Simulation summary

1. underdense amorphous InGaZnO4 of density 5.53 g/cm³, O atom (bonded to 1 In and 2 Ga; 2.57 Å from the defect) at interstitial H (charge -1; as a hydroxyl; nearest metals Ga at 2.4 Å, In at 2.6 Å, In at 2.7 Å, Ga at 2.7 Å and Ga at 2.9 Å): r2SCAN (remark: such values missed their lab check; a learned potential made the glass; metals trap two of the electrons, and in HSE06 such forms are almost never as stable as charge +1) electric quadrupole coupling constant C_Q of the O-17 nucleus 4.99 MHz, asymmetry parameter η of the electric field gradient tensor 0.49